Simulation summary

formula & space group & case & method & result \\
\hline
ordered Sc0.125Ga0.125Al0.75N & No. 6 & - & PET-OMAD-S (machine-learned potential) & ΔH_f -1.38 eV/atom \\
CdPTe3 & No. 12 & +3.6% biaxial strain in the (001) plane & PET-OMAD-S+D3(BJ) (machine-learned potential) & volume 28.5 Å3/atom \\
MoNaSO & No. 160 & - & PET-OMAD-S (machine-learned potential) & Hill shear modulus 49.51 GPa; Young's modulus E in the Hill approximation 127.0 GPa; second-order elastic constant C11 182.0 GPa; second-order elastic constant C12 61.58 GPa; second-order elastic constant C13 57.58 GPa; second-order elastic constant C33 161.8 GPa \\
Sn4C3Ge & P3m1 & - & LDA & electronic density of states near the Fermi level (within about 0.2 eV) 0.167 states/eV per atom \\
ordered Ge0.5Si2.5C & No. 160 & - & PBEsol & volume 14.4 Å3/atom \\
SnCSi2Te8 & P3m1 & - & PBE+D3(BJ) & electronic density of states near the Fermi level (within about 0.4 eV) 0.725 states/eV per atom \\
PbNi2O3 & Cmmm & on the lattice of PbPd2O3 & r2SCAN & total magnetic moment per atom 0.49 μ_B/atom \\
Zr2Hf5C7 & No. 12 & -3% biaxial strain in the (100) plane & PBEsol & electronic density of states near the Fermi level (within about 0.4 eV) 0.146 states/eV per atom; energy relative to the unstrained structure 40.08 meV atom⁻¹; average in-plane normal stress (+ tensile, − compressive) -18.04 GPa \\